DFT results

* TlNO2 (Amm2): r²SCAN+rVV10 formation energy -0.46 eV per atom [experiment: TlNO2 (cubic, Pm-3m): formation enthalpy -142 kJ/mol (298 K)]
* tetragonal AgInS<sub>2</sub>: DFT (r2SCAN) formation energy -0.58 eV per atom